WC run on UPS in P4/nmm finished: mean density of states in a window of roughly ±0.2 eV centred on EF = 1.613 states/eV per atom, spin polarization around the Fermi energy = 69.63 %, highest spin magnetic moment among all atomic sites = 1.739 μ_B; vs experimental value: ordered moment 1.6 μB (ZrSiS type, for U)
r2SCAN-L run on YCo2B2 in I4/mmm finished: mean density of states in a window of roughly ±0.2 eV centred on EF = 0.326 states/eV per atom
DFT-r2SCAN run on ScZr5 in Cm, P = 0.5 GPa finished: mean density of states in a window of roughly ±0.2 eV centred on EF = 0.714 states/eV per atom
DFT-PBEsol run on TiNi3SiGe in P-6m2, P = 2 GPa finished: mean density of states in a window of roughly ±0.2 eV centred on EF = 0.706 states/eV per atom
WC run on EuMgSb in I4/mmm finished: mean density of states in a window of roughly ±0.2 eV centred on EF = 1.620 states/eV per atom, spin polarization around the Fermi energy = 86.28 %, highest spin magnetic moment among all atomic sites = 6.743 μ_B
DFT-r2SCAN run on Sc4CoCu2Ga in R-3m, +2.4% biaxial strain in the (10-10) plane finished: mean density of states in a window of roughly ±0.2 eV centred on EF = 0.588 states/eV per atom, E_strained − E_unstrained = 9.881 meV/atom, average in-plane stress (σxx + σyy)/2 (tensile > 0) = 3.797 GPa
PBEsol+D3(BJ) run on CaLi2Al in P63/mmc finished: mean density of states in a window of roughly ±0.2 eV centred on EF = 0.554 states/eV per atom
DFT-HSE06 run on Hg3GeS2Se2 in Cmmm, cell parameters taken from Pb3GeS2Se2 finished: mean density of states in a window of roughly ±0.2 eV centred on EF = 0.208 states/eV per atom
DFT-PBEsol run on In5P2Sb3 in Immm, under +3.38% shear between [100] and [001] finished: mean density of states in a window of roughly ±0.2 eV centred on EF = 0.509 states/eV per atom, E_strained − E_unstrained = 3.166 meV/atom, τ = 1.194 GPa
DFT (LDA) run on TaTiRu2 in P4/mmm finished: mean density of states in a window of roughly ±0.2 eV centred on EF = 0.993 states/eV per atom, mean carrier speed at the Fermi energy = 3.289 10⁵ m/s
DFT-PBEsol run on IrPd3 in Pm-3m finished: mean density of states in a window of roughly ±0.2 eV centred on EF = 1.392 states/eV per atom
SCAN+rVV10 run on CoAg4Cu3 in P3m1 finished: mean density of states in a window of roughly ±0.2 eV centred on EF = 0.366 states/eV per atom, spin polarization around the Fermi energy = -21.29 %, highest spin magnetic moment among all atomic sites = 1.858 μ_B